r²SCAN run on CuCr4VS8 (R3m) finished: maximum on-site magnetic moment = 3.04 Bohr magnetons, magnetization = 0.66 T, Fermi-level spin polarization magnitude = 100 %, energy of the lowest non-ferromagnetic order relative to the ferromagnetic state = 29.6 meV per magnetic atom
r²SCAN run on Co₁₂Rh₃Pt (R3m) finished: magnetic moment per atom = 1.65 Bohr magnetons per atom
r²SCAN+rVV10 run on Y₂Ni₂S₅ (R3) finished: maximum on-site magnetic moment = 1.28 Bohr magnetons, magnetization = 0.00 T, Fermi-level spin polarization magnitude = 100 %
PBEsol against the same mixture relaxed again run on BeCrO3 (Pmn21), compare: mixture finished: E(compound) − E(competing-phase mixture) in PBEsol = 31 meV atom⁻¹
HSE06 with spin-orbit coupling run on Sr₂AgHgSnBi (P3m1) finished: HSE06 band gap including spin–orbit coupling = 0.00 eV
r²SCAN run on Fe₃N₂S (Cc) finished: bulk modulus B_0 = 127 GPa
r²SCAN run on ScMnC₂ (P6₃/mmc) finished: volume per atom = 10.6 A^3/atom
r²SCAN+rVV10 run on Cu₂TaO₄ (P2₁/c) finished: formation enthalpy = -1.85 eV/atom